{"formula": "Se_Mo substitutional impurity in unsupported Janus monolayer MoSSe with 2H structure", "xc": "r2SCAN+rVV10 with spin–orbit coupling", "remark": "such values missed their lab check", "donor level (1+/0) above Ev [eV]": 0.05, "donor level (1+/0) below Ec [eV]": 1.55, "position of the +1/0 defect transition level relative to E_vac [eV]": -5.77, "acceptor level (0/1-) above Ev [eV]": 1.15, "acceptor level (0/1-) below Ec [eV]": 0.45, "position of the 0/-1 defect transition level relative to E_vac [eV]": -4.66}
{"formula": "gas-phase dissociative electron attachment e⁻ + BH2(NHtBu) → BH2 + NHtBu⁻", "xc": "ωB97M-V//ωB97X-D3(BJ)", "remark": "not checked against measurements", "thermochemical threshold at 0 K [eV]": 5.16}
{"formula": "In-Ga-Zn oxide (amorphous, 2:1:3 metal atomic ratio)", "case": "O atom (bonded to 2 In and 2 Zn; 3.01 Å from the defect) at interstitial H (charge -1; as a hydroxyl; nearest metals In at 2.5 Å, Zn at 2.7 Å, In at 2.8 Å, In at 2.8 Å and In at 3.1 Å)", "xc": "LAK on r2SCAN geometries", "remark": "such values missed their lab check; a learned potential made the glass; it may ionize in a larger cell; metals trap two of the electrons, and in HSE06 such forms are almost never as stable as charge +1; includes a lasting rearrangement of the glass", "nuclear quadrupole coupling constant C_Q of ¹⁷O [MHz]": 3.42}
{"formula": "gaseous HfCp2(OMe)⁺", "case": "singlet, cation of: bis(cyclopentadienyl)(methoxo)hafnium", "xc": "ωB97X-D3(BJ)", "zero point energy (ZPE) [eV]": 5.789}
{"formula": "substitutional Sn on the Al site at the Σ5(310)[001] symmetric tilt grain boundary of CsCl-type RuAl", "case": "1.18 solute atoms per nm²", "xc": "r2SCAN", "remark": "not checked against measurements", "segregation energy at the most favourable site relative to the corresponding bulk RuAl site, negative if bound [eV]": -0.05}
{"formula": "amorphous In-Ga-Zn oxide (In:Ga:Zn = 4:1:1)", "case": "O atom (of a hydroxyl; neighbours Zn at 2.10 Å (which has 4 O), In at 2.17 Å (5 O), In at 2.27 Å (5 O); H at 1.012 Å; 1.01 Å from the defect) at an O vacancy holding two H (charge +2; as one H on metal and a hydroxyl; the missing O was bonded to 3 In and 1 Zn; nearest metals Zn at 1.9 Å, In at 2.1 Å, In at 2.2 Å, In at 2.4 Å and In at 3.6 Å)", "xc": "LAK ΔSCF on r2SCAN geometries", "remark": "a learned potential made the glass; without the cell's charged background, about 0.2 eV higher per unit of positive charge", "ΔEB(O 1s) with respect to the pristine-film O average [eV]": 1.38}
{"formula": "reaction Ni(iPr-dad)* → Ni(CH3CH(CH3)NCHCHNC(CH3)CH3)* + H* on Ni(111)", "case": "iPr-dad: 1,4-diisopropyl-1,4-diazabutadiene", "xc": "harmonic transition-state theory on rev-vdW-DF2", "remark": "this method missed its lab check on barriers", "base-10 logarithm of the forward reaction rate constant in s⁻¹ at 200 °C": 8.7, "base-10 logarithm of the forward reaction rate constant in s⁻¹ at 300 °C": 9.5, "base-10 logarithm of the forward reaction rate constant in s⁻¹ at 400 °C": 10.0, "log10 of the site-normalized backward rate constant in s⁻¹ at unit coverages, 300 °C": 7.4}
{"formula": "In-Ga-Zn oxide (amorphous, 4:2:3 metal atomic ratio)", "case": "Ga atom (bonded to 4 O and 1 H; to 4 O without the defect; 2.15 Å from the defect) at interstitial H (charge -1; as H on metal; nearest metals In at 1.8 Å, In at 2.0 Å, Ga at 2.1 Å, In at 2.6 Å and In at 3.5 Å)", "xc": "HSE06 on r2SCAN geometries", "remark": "such values missed their lab check; a learned potential made the glass; usually not the lowest form at this charge", "⁷¹Ga quadrupolar coupling constant C_Q [MHz]": -7.1}
{"formula": "In-Ga-Zn oxide (amorphous, 1:3:2 metal atomic ratio)", "case": "O atom (bonded to 1 Ga and 3 Zn at 1.87 to 2.08 Å), defect-free, quenched sample 3", "xc": "r2SCAN with semicore states", "remark": "such values missed their lab check; a learned potential made the glass", "nuclear quadrupole coupling constant C_Q of ¹⁷O [MHz]": 2.69}
{"formula": "bare TiN(100) slab", "case": "reaction RuO4 → RuO3* + O* at a full inhibitor layer of butanethiol (bound by BuSH → C4H9S* + ½ H2; 5.6 per nm²), 1.78 nm² cell, gas at 10 Pa", "xc": "transition-state theory on optB88-vdW//r2SCAN+rVV10", "remark": "not checked against measurements; a surface atom is drawn up, over an unknown barrier; from a constrained structure, not a true saddle; other bonds change too; the inhibitors move aside, over an unknown barrier; the reference layer relaxed to a lower form; the top may be a constrained point on the way into the layer; with estimated vibrations", "base-10 logarithm of the per-site net rate in s⁻¹ at 150 °C, assuming no competing reactions": -11.1, "base-10 logarithm of the per-site net rate in s⁻¹ at 250 °C, assuming no competing reactions": -8.8, "base-10 logarithm of the per-site net rate in s⁻¹ at 350 °C, assuming no competing reactions": -7.3}
{"formula": "Sn_Si in NiSi(111) (Ni/Si-terminated, site depth 0.3 Å)", "case": "axes b < a < c", "xc": "RPBE on rescaled rev-vdW-DF2 geometries", "remark": "the same calculation in rev-vdW-DF2 missed its lab check on pure metals", "energy change on replacing one silicon atom with tin (source: solid α-tin, sink: solid silicon) [eV]": -0.17, "E_seg (vs. equivalent site 4.9 Å deep, negative when this site is preferred) [eV]": -1.44}
{"formula": "Al", "sg": "Fm-3m, #225", "case": "impurity-diffusion jump of one gallium atom into a neighboring aluminum vacancy, 2.83 Å jump with fractional vector 0, 0.5, 0.5", "xc": "RPBE", "remark": "not checked against measurements", "migration barrier [eV]": 0.33}
{"formula": "initially bare Cu(110), after adsorbing 5.6 O per nm²", "case": "0.72 nm² cell", "xc": "r2SCAN+rVV10", "remark": "a rebuilt layer, which a real surface needn't reach", "mean QTAIM (Bader) atomic charge in the starting surface, surface Cu subsequently bonded to 1 added O [e]": -0.01, "mean net atomic charge (Bader) after modification, surface Cu with 1 added O neighbors [e]": 0.21, "mean Cu–Cu back-bond length before modification, for back bonds that stay intact, surface Cu bonded to 1 of the added O [angstrom]": 2.498, "mean bond distance from surface Cu carrying 1 added O to its back-bonded Cu neighbours, intact bonds, after modification [angstrom]": 2.530}
{"formula": "gas-phase ion-pair formation e⁻ + C3H6 → allyl⁺ + H⁻ + e⁻", "case": "parent molecule: propene, allyl: allyl radical", "xc": "ωB97M-V//ωB97X-D3(BJ)", "remark": "not checked against measurements", "thermochemical threshold at 0 K [eV]": 10.95}
{"formula": "gas-phase ion-pair formation e⁻ + CuCp(C2H4) → Cu(C2H4)⁺ + Cp⁻ + e⁻", "xc": "r2SCAN-D4//ωB97X-D3(BJ)", "remark": "not checked against measurements", "thermochemical threshold at 0 K [eV]": 8.39}
{"formula": "reaction TiCpCl3* + Al(CH3)3* → Al(CH3)3Cl* + TiCpCl2* on Al-terminated γ-TiAl(110)", "xc": "rev-vdW-DF2", "remark": "this method missed its lab check; only an estimate, as no saddle converged", "barrier height from the separately adsorbed reactants [eV]": 0.27}
{"formula": "(110) 180° domain wall in tetragonal PbTiO3", "xc": "HSE06 on r2SCAN+rVV10 geometries", "remark": "not checked against measurements", "domain-wall energy [mJ/m²]": 207.3}
{"formula": "ordered Sc0.125Al0.875N", "sg": "Cm, #8", "case": "Fe-for-Sc substitution (FeSc), an ordered alloy", "xc": "r2SCAN", "remark": "this charge state isn't settled", "net atomic charge of Fe from Bader analysis, defect charge state +2 [e]": 1.56}
{"formula": "OH-terminated amorphous Al2O3 (7.2 OH nm⁻²)", "case": "surface O atom (bonded to H, and to C of the adsorbate; donating an H bond to O; 1.1 Å below the adsorbate-free surface's top heavy atom) beside reacted C2H2 (turned into C2H3O (with OH from the slab, on Al)), coverage 0.90 per nm²", "xc": "r2SCAN on r2SCAN+rVV10 geometries", "remark": "one small patch, and a learned potential made the glass; the surface is metastable, as it has a lower form; other products may be lower", "ground-state partial charge on O from Bader analysis [e]": -1.26, "atoms-in-molecules (AIM) charge on O with the core vacancy present and its charge counted [e]": -0.82}
{"formula": "CCHCHC on Rh(211)", "xc": "RPBE//rev-vdW-DF2", "remark": "the same calculation in rev-vdW-DF2 missed its lab check", "formation energy referenced to gas-phase CH4 and H2 [eV]": 5.28}
{"formula": "an isolated pair of neutral Mg and Sb atoms", "case": "lowest electronic state found, relative to the separate atoms", "xc": "scalar-relativistic ωB97M-V", "remark": "not checked against measurements; the basis may hold a barely bound electron too tightly", "V(r = 0.4 Å) [eV]": 2202.5}
{"formula": "CH adlayer on the Si-terminated NbSi2 (10-12) facet", "case": "1.53 nm² cell", "xc": "optB88-vdW//rev-vdW-DF2", "remark": "not checked against measurements", "adlayer formation energy per adsorbate at 0.7/nm², with gaseous CH4 and H2 as reference states [eV]": 0.71, "adlayer formation energy per adsorbate at 2.0/nm², with gaseous CH4 and H2 as reference states [eV]": 0.73, "adlayer formation energy per adsorbate at 3.9/nm², with gaseous CH4 and H2 as reference states [eV]": 0.93, "adlayer formation energy per adsorbate at 5.9/nm², with gaseous CH4 and H2 as reference states [eV]": 1.04}
{"formula": "amorphous InGaZnO4", "case": "In atom (bonded to 5 O; 3.45 Å from the defect) at an O vacancy (charge 0; the missing O was bonded to 1 In, 1 Ga and 1 Zn; nearest metals In at 1.6 Å, Ga at 1.6 Å, Zn at 2.7 Å, Zn at 3.1 Å and Ga at 3.4 Å)", "xc": "r2SCAN", "remark": "not checked against measurements; a learned potential made the glass; with the core hole its sign may differ", "initial-state In 1s core-level binding energy shift relative to the In average in the defect-free film [eV]": -0.01, "initial-state contribution to the In 1s binding energy shift, referenced to the same atom with no defect present [eV]": 0.04}
{"formula": "TiO2 in the rutile structure with Al on 1 of the Ti sites and F on 1 of the O sites in 8 formula units", "case": "lowest arrangement found, (001) film at 0% biaxial strain, space group Cm, the ideal rutile cell's axes a ≤ b", "xc": "r2SCAN+rVV10", "remark": "not checked against measurements", "a-axis length [angstrom]": 4.571, "b-axis lattice constant [angstrom]": 4.571, "unit cell parameter c [angstrom]": 2.943, "unit-cell volume per formula unit (V/Z) [Å³]": 30.74, "max(abs(α − 90°), abs(β − 90°), abs(γ − 90°)) [degrees]": 0.9}